DFT results

SrRhAl₄Si₂ in P4/mmm, #123 by r2SCAN meta-GGA -> electron occupation of the 4d subshell per rhodium atom 8.6, mean energy of the filled rhodium 4d states measured from the Fermi level -3.38 eV, electron occupation of the 3p subshell per aluminum atom 2.1, mean energy of the filled aluminum 3p states measured from the Fermi level -4.04 eV, electron occupation of the 3p subshell per silicon atom 3.3, mean energy of the filled silicon 3p states measured from the Fermi level -3.58 eV
Pb₂Ti₃O₈ in C2/m, #12 by GW (G₀W₀@r2SCAN) -> theoretical VBM–CBM gap 3.20 eV
NdCuAl₃ in I4mm, #107 by r2SCAN meta-GGA (remark: 4f levels left out) -> theoretical VBM–CBM gap 0.00 eV
Cs₂CeSe₂I₂ in I4/mmm, #139 by r2SCAN + SOC -> spin splitting of the valence band 0.00 meV, spin-splitting parameter α of the valence band 0.00 eV Å, conduction-electron spin splitting 0.00 meV, spin-splitting parameter α of the conduction band 0.00 eV Å
NiFeCr₄S₈ in F4̄3m, #216 by r2SCAN meta-GGA -> avg. Bader charge (Ni) 0.69 e, avg. Bader charge (Fe) 1.20 e, avg. Bader charge (Cr) 1.40 e, avg. Bader charge (S) -0.93 e
K₂LiTiAs₂ in Ibam, #72 by HSE06 hybrid DFT -> theoretical VBM–CBM gap 1.68 eV
TaNb₁₄Al in P4/mmm, #123 by r2SCAN meta-GGA -> mean atoms-in-molecules (AIM) basin volume for Ta 18.9 Å^3, mean atoms-in-molecules (AIM) basin volume for Nb 17.9 Å^3, mean atoms-in-molecules (AIM) basin volume for Al 17.1 Å^3
C₁₂H₉ClN₄Pt in C2/c, #15 by HSE06 hybrid DFT -> theoretical smallest valence-to-conduction band separation at the same k-point 3.52 eV, theoretical electronic band gap E_g with SOC included 3.40 eV, theoretical direct band gap with SOC 3.40 eV